Calculated properties

With PBEsol + transition-state theory with r2SCAN vibrations, we obtain for Mo3Si (Pm-3n, no. 223) (ideal stoichiometry) (remark: the same calculation in r2SCAN missed its lab check on diffusion in compounds; a lower path may exist) a Arrhenius activation energy at 300 °C of the net-transport (not tracer) diffusivity of Si of 5.47 eV, a log10 of the net-transport (not tracer) diffusivity of Si in cm²/s at 100 °C of -73.2, a log10 of the net-transport (not tracer) diffusivity of Si in cm²/s at 300 °C of -47.4 and a log10 of the net-transport (not tracer) diffusivity of Si in cm²/s at 400 °C of -40.3. Calculations on W5Si3 (I4/mcm, no. 140) (ideal stoichiometry) with r2SCAN + transition-state theory with r2SCAN vibrations (remark: this method missed its lab check on diffusion in compounds; leaves out a mechanism that could be faster; a lower path may exist) yield a Arrhenius activation energy at 300 °C of the net-transport (not tracer) diffusivity of Si (along c) of 1.99 eV, a log10 of the net-transport (not tracer) diffusivity of Si in cm²/s at 100 °C (along c) of -30.0, a log10 of the net-transport (not tracer) diffusivity of Si in cm²/s at 300 °C (along c) of -20.7, a log10 of the net-transport (not tracer) diffusivity of Si in cm²/s at 400 °C (along c) of -18.1, a prefactor of the net-transport (not tracer) diffusivity of Si (along c) of 0.0006 cm²/s and an activation volume of the net-transport (not tracer) diffusivity of Si (along c) of 0.86 atomic volumes. With PBEsol + transition-state theory with r2SCAN vibrations, we obtain for YSi (Cmcm, no. 63) (0.2 at.% Y-rich) (remark: the same calculation in r2SCAN missed its lab check on diffusion in compounds; a lower path may exist) a Arrhenius activation energy at 300 °C of the net-transport (not tracer) diffusivity of Si (along c) of 1.32 eV, a log10 of the net-transport (not tracer) diffusivity of Si in cm²/s at 100 °C (along c) of -20.5, a log10 of the net-transport (not tracer) diffusivity of Si in cm²/s at 300 °C (along c) of -14.3 and a log10 of the net-transport (not tracer) diffusivity of Si in cm²/s at 400 °C (along c) of -12.5. With r2SCAN + transition-state theory with r2SCAN vibrations, we obtain for VSi2 (P6222) (0.2 at.% excess V) (remark: this method missed its lab check on diffusion in compounds; leaves out a mechanism that could be faster; a lower path may exist) a Arrhenius activation energy at 300 °C of the net-transport (not tracer) diffusivity of Si (in the basal plane) of 2.09 eV, a log10 of the net-transport (not tracer) diffusivity of Si in cm²/s at 100 °C (in the basal plane) of -30.7, a log10 of the net-transport (not tracer) diffusivity of Si in cm²/s at 300 °C (in the basal plane) of -20.9, a log10 of the net-transport (not tracer) diffusivity of Si in cm²/s at 400 °C (in the basal plane) of -18.1, a prefactor of the net-transport (not tracer) diffusivity of Si (in the basal plane) of 0.003 cm²/s and an activation volume of the net-transport (not tracer) diffusivity of Si (in the basal plane) of 0.94 atomic volumes. With RPBE + transition-state theory with r2SCAN vibrations, we obtain for ZrSi (Cmcm, no. 63) (ideal stoichiometry) (remark: the same calculation in r2SCAN missed its lab check on diffusion in compounds; a lower path may exist) a Arrhenius activation energy at 300 °C of the net-transport (not tracer) diffusivity of Si (along a) of 5.58 eV, a log10 of the net-transport (not tracer) diffusivity of Si in cm²/s at 100 °C (along a) of -74.7, a log10 of the net-transport (not tracer) diffusivity of Si in cm²/s at 300 °C (along a) of -48.5 and a log10 of the net-transport (not tracer) diffusivity of Si in cm²/s at 400 °C (along a) of -41.2. Calculations on CaSi (Cmcm, no. 63) (0.2 at.% Ca-rich) with RPBE + transition-state theory with r2SCAN vibrations (remark: the same calculation in r2SCAN missed its lab check on diffusion in compounds; a lower path may exist) yield a Arrhenius activation energy at 300 °C of the net-transport (not tracer) diffusivity of Si (along c) of 0.60 eV, a log10 of the net-transport (not tracer) diffusivity of Si in cm²/s at 100 °C (along c) of -12.9, a log10 of the net-transport (not tracer) diffusivity of Si in cm²/s at 300 °C (along c) of -10.1 and a log10 of the net-transport (not tracer) diffusivity of Si in cm²/s at 400 °C (along c) of -9.3. Calculations on Pd2Si (P-62m, no. 189) (0.2 at.% Pd-rich) with RPBE + transition-state theory with r2SCAN vibrations (remark: the same calculation in r2SCAN missed its lab check on diffusion in compounds; a lower path may exist; may not be converged with the cell's size; the crystal distorts easily, so it may depend on the cell) yield a Arrhenius activation energy at 300 °C of the net-transport (not tracer) diffusivity of Si (in the basal plane) of 1.95 eV. With r2SCAN + transition-state theory with r2SCAN vibrations, we obtain for CaSi2 (R-3m, no. 166) (0.2 at.% Si-rich) (remark: this method missed its lab check on diffusion in compounds; a lower path may exist) a Arrhenius activation energy at 300 °C of the net-transport (not tracer) diffusivity of Si (along c) of 4.71 eV, a log10 of the net-transport (not tracer) diffusivity of Si in cm²/s at 100 °C (along c) of -62.6, a log10 of the net-transport (not tracer) diffusivity of Si in cm²/s at 300 °C (along c) of -40.3, a log10 of the net-transport (not tracer) diffusivity of Si in cm²/s at 400 °C (along c) of -34.2, a prefactor of the net-transport (not tracer) diffusivity of Si (along c) of 10 cm²/s and an activation volume of the net-transport (not tracer) diffusivity of Si (along c) of 2.26 atomic volumes. Calculations on Hf2Si (I4/mcm, no. 140) (0.2 at.% Si-rich) with r2SCAN + transition-state theory with r2SCAN vibrations (remark: this method missed its lab check on diffusion in compounds; a lower path may exist) yield a Arrhenius activation energy at 300 °C of the net-transport (not tracer) diffusivity of Si (along c) of 3.36 eV, a log10 of the net-transport (not tracer) diffusivity of Si in cm²/s at 100 °C (along c) of -47.9, a log10 of the net-transport (not tracer) diffusivity of Si in cm²/s at 300 °C (along c) of -32.1, a log10 of the net-transport (not tracer) diffusivity of Si in cm²/s at 400 °C (along c) of -27.7, a prefactor of the net-transport (not tracer) diffusivity of Si (along c) of 0.003 cm²/s and an activation volume of the net-transport (not tracer) diffusivity of Si (along c) of 0.26 atomic volumes. With RPBE + transition-state theory with r2SCAN vibrations, we obtain for ScSi (Cmcm, no. 63) (0.2 at.% Sc-rich) (remark: the same calculation in r2SCAN missed its lab check on diffusion in compounds; a lower path may exist) a Arrhenius activation energy at 300 °C of the net-transport (not tracer) diffusivity of Si (along b) of 3.46 eV, a log10 of the net-transport (not tracer) diffusivity of Si in cm²/s at 100 °C (along b) of -48.1, a log10 of the net-transport (not tracer) diffusivity of Si in cm²/s at 300 °C (along b) of -31.8 and a log10 of the net-transport (not tracer) diffusivity of Si in cm²/s at 400 °C (along b) of -27.3. With RPBE + transition-state theory with r2SCAN vibrations, we obtain for TiSi2 (Cmcm) (0.2 at.% excess Ti) (remark: the same calculation in r2SCAN missed its lab check on diffusion in compounds; leaves out a mechanism that could be faster; a lower path may exist) a Arrhenius activation energy at 300 °C of the net-transport (not tracer) diffusivity of Si (along c) of 0.30 eV, a log10 of the net-transport (not tracer) diffusivity of Si in cm²/s at 100 °C (along c) of -8.9, a log10 of the net-transport (not tracer) diffusivity of Si in cm²/s at 300 °C (along c) of -7.3 and a log10 of the net-transport (not tracer) diffusivity of Si in cm²/s at 400 °C (along c) of -6.9. Calculations on Pt2Si (I4/mmm) (0.2 at.% excess Si) with RPBE + transition-state theory with r2SCAN vibrations (remark: the same calculation in r2SCAN missed its lab check on diffusion in compounds; a lower path may exist) yield a Arrhenius activation energy at 300 °C of the net-transport (not tracer) diffusivity of Si (along c) of 0.95 eV, a log10 of the net-transport (not tracer) diffusivity of Si in cm²/s at 100 °C (along c) of -18.2, a log10 of the net-transport (not tracer) diffusivity of Si in cm²/s at 300 °C (along c) of -13.6 and a log10 of the net-transport (not tracer) diffusivity of Si in cm²/s at 400 °C (along c) of -12.4. Calculations on PdSi (Pnma, no. 62) (ideal stoichiometry) with RPBE + transition-state theory with r2SCAN vibrations (remark: the same calculation in r2SCAN missed its lab check on diffusion in compounds; a lower path may exist) yield a Arrhenius activation energy at 300 °C of the net-transport (not tracer) diffusivity of Si (along b) of 1.59 eV, a log10 of the net-transport (not tracer) diffusivity of Si in cm²/s at 100 °C (along b) of -23.2, a log10 of the net-transport (not tracer) diffusivity of Si in cm²/s at 300 °C (along b) of -15.8 and a log10 of the net-transport (not tracer) diffusivity of Si in cm²/s at 400 °C (along b) of -13.7. Calculations on Ti5Si3 (P63/mcm) (0.2 at.% excess Si) with RPBE + transition-state theory with r2SCAN vibrations (remark: the same calculation in r2SCAN missed its lab check on diffusion in compounds; a lower path may exist) yield a Arrhenius activation energy at 300 °C of the net-transport (not tracer) diffusivity of Si (along c) of 2.37 eV, a log10 of the net-transport (not tracer) diffusivity of Si in cm²/s at 100 °C (along c) of -34.3, a log10 of the net-transport (not tracer) diffusivity of Si in cm²/s at 300 °C (along c) of -23.1 and a log10 of the net-transport (not tracer) diffusivity of Si in cm²/s at 400 °C (along c) of -20.0. Calculations on IrSi (Pnma, no. 62) (ideal stoichiometry) with RPBE + transition-state theory with r2SCAN vibrations (remark: the same calculation in r2SCAN missed its lab check on diffusion in compounds; the perfect crystal would probably distort at 0 K; a lower path may exist; the crystal distorts easily, so it may depend on the cell; may not be converged with the cell's size) yield a Arrhenius activation energy at 300 °C of the net-transport (not tracer) diffusivity of Si (along c) of 3.16 eV, a log10 of the net-transport (not tracer) diffusivity of Si in cm²/s at 100 °C (along c) of -46.7, a log10 of the net-transport (not tracer) diffusivity of Si in cm²/s at 300 °C (along c) of -31.8 and a log10 of the net-transport (not tracer) diffusivity of Si in cm²/s at 400 °C (along c) of -27.7. With PBEsol + transition-state theory with r2SCAN vibrations, we obtain for RhSi (Pnma, no. 62) (0.2 at.% Si-rich) (remark: the same calculation in r2SCAN missed its lab check on diffusion in compounds; a lower path may exist) a Arrhenius activation energy at 300 °C of the net-transport (not tracer) diffusivity of Si (along c) of 1.96 eV, a log10 of the net-transport (not tracer) diffusivity of Si in cm²/s at 100 °C (along c) of -28.7, a log10 of the net-transport (not tracer) diffusivity of Si in cm²/s at 300 °C (along c) of -19.5 and a log10 of the net-transport (not tracer) diffusivity of Si in cm²/s at 400 °C (along c) of -16.9. Calculations on HfSi (Pnma, no. 62) (ideal stoichiometry) with r2SCAN + transition-state theory with r2SCAN vibrations (remark: this method missed its lab check on diffusion in compounds; a lower path may exist) yield a Arrhenius activation energy at 300 °C of the net-transport (not tracer) diffusivity of Si (along b) of 3.22 eV, a log10 of the net-transport (not tracer) diffusivity of Si in cm²/s at 100 °C (along b) of -45.2, a log10 of the net-transport (not tracer) diffusivity of Si in cm²/s at 300 °C (along b) of -30.0, a log10 of the net-transport (not tracer) diffusivity of Si in cm²/s at 400 °C (along b) of -25.8, a prefactor of the net-transport (not tracer) diffusivity of Si (along b) of 0.02 cm²/s and an activation volume of the net-transport (not tracer) diffusivity of Si (along b) of 0.90 atomic volumes. With PBEsol + transition-state theory with r2SCAN vibrations, we obtain for Rh2Si (Pnma, no. 62) (0.2 at.% Si-rich) (remark: the same calculation in r2SCAN missed its lab check on diffusion in compounds; a lower path may exist) a Arrhenius activation energy at 300 °C of the net-transport (not tracer) diffusivity of Si (along a) of 1.77 eV, a log10 of the net-transport (not tracer) diffusivity of Si in cm²/s at 100 °C (along a) of -29.3, a log10 of the net-transport (not tracer) diffusivity of Si in cm²/s at 300 °C (along a) of -21.0 and a log10 of the net-transport (not tracer) diffusivity of Si in cm²/s at 400 °C (along a) of -18.7. Calculations on LuSi (Cmcm, no. 63) (0.2 at.% Si-rich) with PBEsol + transition-state theory with r2SCAN vibrations (remark: the same calculation in r2SCAN missed its lab check on diffusion in compounds; a lower path may exist) yield a Arrhenius activation energy at 300 °C of the net-transport (not tracer) diffusivity of Si (along b) of 2.76 eV, a log10 of the net-transport (not tracer) diffusivity of Si in cm²/s at 100 °C (along b) of -42.8, a log10 of the net-transport (not tracer) diffusivity of Si in cm²/s at 300 °C (along b) of -29.9 and a log10 of the net-transport (not tracer) diffusivity of Si in cm²/s at 400 °C (along b) of -26.2. With PBEsol + transition-state theory with r2SCAN vibrations, we obtain for NiSi2 (Fm-3m, no. 225) (ideal stoichiometry) (remark: the same calculation in r2SCAN missed its lab check on diffusion in compounds; which defect holds an off-stoichiometry is unsure; leaves out a mechanism that could be faster) a Arrhenius activation energy at 300 °C of the net-transport (not tracer) diffusivity of Si of 2.02 eV, a log10 of the net-transport (not tracer) diffusivity of Si in cm²/s at 100 °C of -28.9, a log10 of the net-transport (not tracer) diffusivity of Si in cm²/s at 300 °C of -19.4 and a log10 of the net-transport (not tracer) diffusivity of Si in cm²/s at 400 °C of -16.7. Calculations on NiSi (Pnma) (stoichiometric crystal) with PBEsol + transition-state theory with r2SCAN vibrations (remark: the same calculation in r2SCAN missed its lab check on diffusion in compounds; a lower path may exist) yield a Arrhenius activation energy at 300 °C of the net-transport (not tracer) diffusivity of Si (along b) of 2.54 eV, a log10 of the net-transport (not tracer) diffusivity of Si in cm²/s at 100 °C (along b) of -36.6, a log10 of the net-transport (not tracer) diffusivity of Si in cm²/s at 300 °C (along b) of -24.6 and a log10 of the net-transport (not tracer) diffusivity of Si in cm²/s at 400 °C (along b) of -21.3. With PBEsol + transition-state theory with r2SCAN vibrations, we obtain for Ru2Si (Pnma, no. 62) (ideal stoichiometry) (remark: the same calculation in r2SCAN missed its lab check on diffusion in compounds; a lower path may exist) a Arrhenius activation energy at 300 °C of the net-transport (not tracer) diffusivity of Si (along c) of 4.01 eV, a log10 of the net-transport (not tracer) diffusivity of Si in cm²/s at 100 °C (along c) of -53.9, a log10 of the net-transport (not tracer) diffusivity of Si in cm²/s at 300 °C (along c) of -35.0 and a log10 of the net-transport (not tracer) diffusivity of Si in cm²/s at 400 °C (along c) of -29.8. With RPBE + transition-state theory with r2SCAN vibrations, we obtain for HfSi2 (Cmcm) (0.2 at.% excess Hf) (remark: the same calculation in r2SCAN missed its lab check on diffusion in compounds; a lower path may exist) a Arrhenius activation energy at 300 °C of the net-transport (not tracer) diffusivity of Si (along c) of 0.32 eV, a log10 of the net-transport (not tracer) diffusivity of Si in cm²/s at 100 °C (along c) of -9.2, a log10 of the net-transport (not tracer) diffusivity of Si in cm²/s at 300 °C (along c) of -7.7 and a log10 of the net-transport (not tracer) diffusivity of Si in cm²/s at 400 °C (along c) of -7.3. With r2SCAN + transition-state theory with r2SCAN vibrations, we obtain for Ni2Si (Pnma, no. 62) (0.2 at.% Si-rich) (remark: this method missed its lab check on diffusion in compounds; a lower path may exist) a Arrhenius activation energy at 300 °C of the net-transport (not tracer) diffusivity of Si (along b) of 1.02 eV, a log10 of the net-transport (not tracer) diffusivity of Si in cm²/s at 100 °C (along b) of -22.6, a log10 of the net-transport (not tracer) diffusivity of Si in cm²/s at 300 °C (along b) of -17.2, a log10 of the net-transport (not tracer) diffusivity of Si in cm²/s at 400 °C (along b) of -15.9, a prefactor of the net-transport (not tracer) diffusivity of Si (along b) of 7e-09 cm²/s and an activation volume of the net-transport (not tracer) diffusivity of Si (along b) of -0.82 atomic volumes. Calculations on Mo5Si3 (I4/mcm, no. 140) (0.2 at.% Si-rich) with RPBE + transition-state theory with r2SCAN vibrations (remark: the same calculation in r2SCAN missed its lab check on diffusion in compounds; a lower path may exist) yield a Arrhenius activation energy at 300 °C of the net-transport (not tracer) diffusivity of Si (in the basal plane) of 4.70 eV, a log10 of the net-transport (not tracer) diffusivity of Si in cm²/s at 100 °C (in the basal plane) of -64.1, a log10 of the net-transport (not tracer) diffusivity of Si in cm²/s at 300 °C (in the basal plane) of -42.8 and a log10 of the net-transport (not tracer) diffusivity of Si in cm²/s at 400 °C (in the basal plane) of -36.6.